Simulation summary

Q: What does BEEF-vdW give for V10Si6C [P-31m]?
A: The density of states N(E) averaged over approximately EF ± 0.4 eV is 0.720 states/eV per atom.

Q: What does HSEsol give for a neutral antimony antisite on the tin site (Sb_Sn) in orthorhombic SnGaZnSb3 [Imm2] (30-atom cell)?
A: The density of states N(E) averaged over approximately EF ± 0.4 eV is 0.102 states/eV per atom.

Q: What does PBEsol give for monoclinic V2WO5N [Pc] (far pair)?
A: The density of states N(E) averaged over approximately EF ± 0.4 eV is 0.452 states/eV per atom, the spin polarization P close to the Fermi level is 64.22 %, the total spin moment per cell is 6 μB, the maximum local spin moment is 1.127 μB and the pair interaction energy (negative = attractive) is -0.009 eV.

Task: estimate the BEEF-vdW result for In substituting for Ge in CaRh6Ge3Sb [P-6m2] (1 in 9).
Answer: density of states N(E) averaged over approximately EF ± 0.4 eV 0.426 states/eV per atom

Q: What does r2SCAN give for a neutral Te vacancy (next to 2 Rh, 1 Ru and 1 Te) in RuRhTe4 [P21/c] (24-atom cell)?
A: The density of states N(E) averaged over approximately EF ± 0.4 eV is 0.376 states/eV per atom.

Q: What does HSE06 give for V substituting for Hf in HfZr2Cu [P4/mmm] (1 in 8)?
A: The density of states N(E) averaged over approximately EF ± 0.4 eV is 0.686 states/eV per atom.

Q: What does PBEsol give for a neutral iridium antisite on the copper site (Ir_Cu) in tetragonal Ga2CuNiIr2Ti2 [P-4m2] (32-atom cell)?
A: The density of states N(E) averaged over approximately EF ± 0.4 eV is 0.611 states/eV per atom.

Q: What does LDA give for a substitutional tin impurity at the aluminum site (Sn_Al) in tetragonal ordered W2.5Mo0.5Al [P-4m2] (1 in 8)?
A: The density of states N(E) averaged over approximately EF ± 0.4 eV is 0.426 states/eV per atom.